Simulation summary

According to r2SCAN+rVV10, the pristine monoclinic WO3(001) slab after swapping 3.7 O atoms per nm² for 2 F atoms each (1.08 nm² surface cell) (remark: a rebuilt layer, which a real surface needn't reach) has a shift of the vacuum level from the unmodified surface (against the potential deep in the slab) of 1.12 eV.
At the r2SCAN+rVV10 level, surface-fluorinated rutile GeO2(110) with F in terminal (5.6 nm⁻²) and bridging (5.6 nm⁻²) sites, plus 2 F in place of each of 0.9 O atoms per nm² (1.07 nm² surface cell) (remark: a rebuilt layer, which a real surface needn't reach; sensitive to the slab's thickness) shows a shift of the vacuum level from the unmodified surface (against the potential deep in the slab) of -0.24 eV.
At the r2SCAN+rVV10 level, initially bare 4H-SiC(11-20), after adsorbing 3.7 HBr per nm² (1.07 nm² cell) (remark: this method missed its lab check on level shifts) shows a shift of the vacuum level from the unmodified surface (against the potential deep in the slab) of 0.29 eV.
At the rev-vdW-DF2//r2SCAN+rVV10 level, rearranged fluorinated m-ZrO2(-111) with surface F, after 3.0 O/nm² are each replaced by 2 F (1.33 nm² surface cell) (remark: a rebuilt layer, which a real surface needn't reach) shows a shift of the vacuum level from the unmodified surface (against the potential deep in the slab) of -0.15 eV.
At the HSE06//r2SCAN+rVV10 level, initially bare AlN(10-10), after adsorbing 2.2 Cl per nm² (0.93 nm² cell) shows a shift of the vacuum level from the unmodified surface (against the potential deep in the slab) of 1.20 eV.
At the rev-vdW-DF2//r2SCAN+rVV10 level, bare 2×2-reconstructed Si(111) containing adatoms and rest atoms, following bromine adsorption to 3.9 × 10¹⁴ cm⁻² (1.53 nm² surface cell) (remark: r2SCAN+rVV10 missed its lab check on level shifts) shows a shift of the vacuum level from the unmodified surface (against the potential deep in the slab) of 0.43 eV.
At the r2SCAN+rVV10 level, hydroxylated tetragonal SrTiO3(001) (SrO termination, reconstructed) with Sr-Sr bridging OH and lattice OH, after replacing 0.8 OH per nm² with Cl (1.21 nm² surface cell) shows a shift of the vacuum level from the unmodified surface (against the potential deep in the slab) of 0.72 eV.
According to HSE06//r2SCAN+rVV10, Br-substituted β-Si3N4(10-10) (2.3 N nm⁻² removed from the bare surface, 3 Br added per N removed) (1.32 nm² surface cell) (remark: a rebuilt layer, which a real surface needn't reach) has a shift of the vacuum level from the unmodified surface (against the potential deep in the slab) of -0.03 eV.
According to rev-vdW-DF2//r2SCAN+rVV10, GaN(10-10) whose top Ga and N atoms carry one OH and one H respectively, after adsorbing 2.0 HF per nm² (0.99 nm² surface cell) (remark: a rebuilt layer, which a real surface needn't reach) has a shift of the vacuum level from the unmodified surface (against the potential deep in the slab) of -0.36 eV.
At the RPBE//r2SCAN+rVV10 level, initially bare α-quartz SiO2(0001), closed by siloxane bridges, after replacing 2.8 O per nm² by S (1.44 nm² surface cell) shows a shift of the vacuum level from the unmodified surface (against the potential deep in the slab) of -0.09 eV.
According to r2SCAN+rVV10, initially bare Ge(100), with buckled dimers (p(2×2)), after adsorbing 12.5 S per nm² (1.28 nm² cell) (remark: a rebuilt layer, which a real surface needn't reach; this method missed its lab check on level shifts) has a shift of the vacuum level from the unmodified surface (against the potential deep in the slab) of 1.09 eV.
According to RPBE//r2SCAN+rVV10, initially clean InP(110) after adsorption of 12.2 O atoms per nm² (1.47 nm² surface cell) (remark: a rebuilt layer, which a real surface needn't reach; r2SCAN+rVV10 missed its lab check on level shifts) has a shift of the vacuum level from the unmodified surface (against the potential deep in the slab) of 0.34 eV.
According to HSE06//r2SCAN+rVV10, HCl/a-InGaZnO4 (coverage 6.0 nm⁻², clean starting surface) (1.16 nm² surface cell) (remark: a rebuilt layer, which a real surface needn't reach; one patch of a glass that a learned potential made) has a shift of the vacuum level from the unmodified surface (against the potential deep in the slab) of 0.42 eV.
According to rev-vdW-DF2//r2SCAN+rVV10, hydroxylated rutile SnO2(110) slab (OH_t = 4.7 nm⁻², OH_b = 4.7 nm⁻²) after OH→Br exchange of 4.7 nm⁻² (1.29 nm² surface cell) (remark: sensitive to the slab's thickness) has a shift of the vacuum level from the unmodified surface (against the potential deep in the slab) of 0.03 eV.
According to r2SCAN+rVV10, diamond(111), with one H on each top C atom, after adsorbing 4.6 H per nm² (0.88 nm² cell) (remark: a rebuilt layer, which a real surface needn't reach; this method missed its lab check on level shifts) has a shift of the vacuum level from the unmodified surface (against the potential deep in the slab) of 0.02 eV.
According to r2SCAN+rVV10, initially clean GaAs(110) after adsorption of 17.7 Br atoms per nm² (1.35 nm² surface cell) (remark: a lower structure may exist; a rebuilt layer, which a real surface needn't reach; this method missed its lab check on level shifts) has a shift of the vacuum level from the unmodified surface (against the potential deep in the slab) of 0.57 eV.
According to HSE06//r2SCAN+rVV10, a rearranged form of fluorinated α-Al2O3(1-102), with terminal F and bridging F, after adsorbing 4.9 HF per nm² (1.22 nm² cell) (remark: a rebuilt layer, which a real surface needn't reach) has a shift of the vacuum level from the unmodified surface (against the potential deep in the slab) of 0.14 eV.
According to rev-vdW-DF2//r2SCAN+rVV10, amorphous Si2N2O with 1.7 NH2, 3.4 OH and 3.4 NH per nm², after adsorbing 3.4 HF per nm² (1.18 nm² cell) (remark: a rebuilt layer, which a real surface needn't reach; one patch of a glass that a learned potential made; the starting surface has a lower form) has a shift of the vacuum level from the unmodified surface (against the potential deep in the slab) of -0.21 eV.